Within r2SCAN+rVV10, C15H18BrNO3 in P21, #4 is found to have a m*_DOS (electrons) of 22 m0, an effective density of states at the conduction band edge at 300 K of 2.6e+21 per cm³, a CB1–CB2 separation of 0.00 eV, an effective hole mass of 8.2 m0, a density of states effective mass of holes of 5.1 m0 and an effective density of states in the valence band at 300 K of 2.9e+20 per cm³.
Sr2SnO8H8 in P21/c, #14 was studied in r2SCAN meta-GGA, where its m*_DOS (electrons) equals 0.45 m0, its effective density of states at the conduction band edge at 300 K equals 7.7e+18 per cm³, its CB1–CB2 separation equals 1.11 eV, its effective hole mass equals 8.9 m0, its density of states effective mass of holes equals 12 m0 and its effective density of states in the valence band at 300 K equals 1e+21 per cm³.